HSE06 predicts that a (110) slab of CdSnHg₂Se₄ (space group Pmn2₁, No. 31) (11.4 Å thick film) has a surface formation energy of 0.1 J/m². LDA+U predicts that a (112̄0) slab of MnNiF₆ (space group R3̄, No. 148) (12.4 Å thick film) (remark: doubtful: it includes the strain energy of another functional's geometry) has a surface formation energy of 1.3 J/m².